Computed values

PtPd$_6$Cu [Fm$\bar{3}$m]
functional: GAM
volume: 15.6 Å^3/atom

MgCdZn$_2$Te$_4$ [R3m]
functional: DFT (PBEsol)
directionally averaged hole effective mass (harmonic mean): 0.228 m_e
G$_H$: 16.57 GPa
E$_{VRH}$: 44.08 GPa
elastic stiffness constant C$_{11}$: 68.61 GPa
elastic stiffness constant C$_{12}$: 30.47 GPa